Crystal, Space group, Functional, Average electron effective mass [m0]
orthorhombic MgZnSiO4, #36, DFT (PBEsol), 0.33